Calculated properties

| formula | symmetry | system | functional | remark | result |
|---|---|---|---|---|---|
| LaAuAgGe₂ | I4̄m2, no. 119 | - | MS-B86bl | - | density of states within about 0.2 eV of the Fermi energy 0.268 states/eV per atom |
| NiCu₃ | - | film, in (001) orientation,, ~13 Å thick ({10-10} of the parent hexagonal lattice), outermost Cu replaced by In | r2SCAN meta-GGA | - | density of states within about 0.2 eV of the Fermi energy 0.462 states/eV per atom |
| Sc₅PtAu₄ (110) surface | P4/mmm, no. 123 | 9.4 Å thick | MGGAC | doubtful | density of states within about 0.2 eV of the Fermi energy 0.762 states/eV per atom |
| FeIr₂Pt | - | film, in (100) orientation,, with a thickness of about 8 Å | HSE06 hybrid DFT | - | density of states within about 0.2 eV of the Fermi energy 0.480 states/eV per atom; spin polarisation near the Fermi level 2.35 %; maximum site-projected spin moment 3.630 μB |